First-principles data

1. NdRhSi3 in I4mm: HSE06 DOS near E_F (about ±0.2 eV) 0.260 states/eV per atom, spin polarisation near the Fermi level -0.59 %, largest atomic spin magnetic moment 3.029 μB
2. SnMgF6 in R-3, substitutional Si on the Sn site, 1 of 4 replaced: DSH calculated largest eigenvalue gap in the neighborhood of the Fermi level 11.95 eV, calculated occupied-unoccupied gap 11.95 eV
3. Cu3Ag5 in P4mm, substitutional Zn on the Cu site (site 1 of 3), 1 of 12 replaced: PBEsol DOS near E_F (about ±0.4 eV) 0.284 states/eV per atom
4. WMg3N4 in C2/m: PET-OMat-S+D3(BJ) (machine-learned potential) formation energy per atom -0.99 eV per atom
5. IrNi3Ge2 in Pmc21, neutral Ge vacancy (next to 4 Ir and 5 Ni), 24-atom cell, from the pure elements: r2SCAN defect formation enthalpy ΔH_f 2.36 eV
6. CaPtAuAl2 in P4/nmm, neutral N interstitial, 30-atom cell: HSEsol DOS near E_F (about ±0.4 eV) 0.373 states/eV per atom
7. CuPt6Co4Fe in Pmm2: r2SCAN volume per atom 13.5 Å³/atom
8. Sn2Co3Se2 in R-3m, substitutional I on the Se site, 1 of 8 replaced: PBEsol DOS near E_F (about ±0.4 eV) 0.690 states/eV per atom, spin polarisation near the Fermi level 4.43 %
9. InPd2Th2 (100) in P4/mbm, 3.9 Å thick layer: r²SCAN+D3(BJ)-ATM+SOC vacuum work function 3.25 eV
10. Re2SSeTe2, Po substituting for S in a sheet, 1 in 6: MVS (remark: doubtful) valence band maximum below the vacuum level 5.57 eV
11. Ni2PtCo5 in Cm: r2SCAN volume per atom 11.4 Å³/atom
12. In2Si2Te5S, 2D form: HSEsol (remark: doubtful) valence band maximum below the vacuum level 5.81 eV